First-principles data

A neutral Fe vacancy in FeAs2 (Pnnm) (24-atom cell) was studied in DFT-PBE, where its mean radial shift ⟨Δr⟩ of the defect's first neighbours (negative if inward) equals -0.039 Å and its maximum host-atom displacement equals 0.105 Å.